## FeCo5 (P-3m1)
r2SCAN+rVV10 results
V/N: 11 Å³ per atom